Computed values

## AuCuAl2 (space group P-3m1)
DFT-PBEsol results
lowest zone-centre optic mode frequency (negative when imaginary): 102.5 cm^-1

## trigonal Cd3Se3TeZn (space group P3m1)
DFT-PBEsol results
lowest zone-centre optic mode frequency (negative when imaginary): 25.26 cm^-1

## orthorhombic GaIn3 (space group Cmmm)
DFT-PBEsol results
lowest zone-centre optic mode frequency (negative when imaginary): 31.86 cm^-1

## tetragonal NbO6Pb2Sn (space group P4/mmm)
MACE-MPA-0 (machine-learned potential) results
lowest zone-centre optic mode frequency (negative when imaginary): -83.13 cm^-1

## Ni2PAs (space group P-6m2)
PET-OMAD-S (machine-learned potential) results
lowest zone-centre optic mode frequency (negative when imaginary): 131.3 cm^-1

## ZnAl2Se4 (space group I-4)
DFT-PBE results
lowest zone-centre optic mode frequency (negative when imaginary): 80.38 cm^-1

## NaAgO (space group P4/mmm)
SevenNet-l3i5 (machine-learned potential) results
lowest zone-centre optic mode frequency (negative when imaginary): 121.0 cm^-1

## trigonal IPdPtSb (space group P3m1)
SevenNet-0 (machine-learned potential) results
lowest zone-centre optic mode frequency (negative when imaginary): 42.05 cm^-1

## cubic AuSb2 (space group Fm-3m)
DFT-r2SCAN results
lowest zone-centre optic mode frequency (negative when imaginary): 73.98 cm^-1

## anti-NiAs-type NNb
DFT-r2SCAN results
lowest zone-centre optic mode frequency (negative when imaginary): 174.8 cm^-1

## CdCl2-type Cl2Ni, at 1.5 gigapascals
PET-OMat-S+D3(BJ) (machine-learned potential) results
lowest zone-centre optic mode frequency (negative when imaginary): 173.3 cm^-1

## trigonal BaCa2S3 (space group P-3m1), using the BaSr2S3 cell parameters
DFT-PBEsol results
lowest zone-centre optic mode frequency (negative when imaginary): 70.06 cm^-1
relative permittivity ε_r (electronic contribution, averaged over directions): 5.011

## SnSi5 (space group I-4m2)
DFT-r2SCAN results
lowest zone-centre optic mode frequency (negative when imaginary): 93.23 cm^-1

## In3GaTeSe3 (space group P3m1)
PET-OMat-S+D3(BJ) (machine-learned potential) results
lowest zone-centre optic mode frequency (negative when imaginary): 19.93 cm^-1

## trigonal AlAs3GaIn (space group P3m1)
DFT-PBE results
lowest zone-centre optic mode frequency (negative when imaginary): 48.15 cm^-1

## HfWSi4 (space group P2/c)
MACE-MPA-0 (machine-learned potential) results
lowest zone-centre optic mode frequency (negative when imaginary): 90.52 cm^-1

## pyrite-type S2Zn
PET-MAD-S 1.6 (machine-learned potential) results
lowest zone-centre optic mode frequency (negative when imaginary): 78.70 cm^-1

## trigonal MgO2Sn (space group P3m1)
DFT-PBE results
lowest zone-centre optic mode frequency (negative when imaginary): 81.29 cm^-1

## rhombohedral CSi (space group R-3m)
MEAM (force field) results
lowest zone-centre optic mode frequency (negative when imaginary): 328.7 cm^-1

## tetragonal I2LiTl (space group P4/mmm)
RPBE results
lowest zone-centre optic mode frequency (negative when imaginary): -154.6 cm^-1

## SrB12Si (space group P4/mmm)
SevenNet-l3i5 (machine-learned potential) results
lowest zone-centre optic mode frequency (negative when imaginary): -258.9 cm^-1

## tetragonal AgI2Tl (space group I4/mcm), -1% (001) biaxial strain
SevenNet-0 (machine-learned potential) results
lowest zone-centre optic mode frequency (negative when imaginary): 15.31 cm^-1

## rhombohedral Cl12Cs4GeTi (space group R-3m)
SevenNet-0 (machine-learned potential) results
lowest zone-centre optic mode frequency (negative when imaginary): 17.90 cm^-1

## Sb2Se2Te, atomically thin sheet, under an in-plane biaxial strain of +3%
DFT-PBE results
lowest zone-centre optic mode frequency (negative when imaginary): 36.75 cm^-1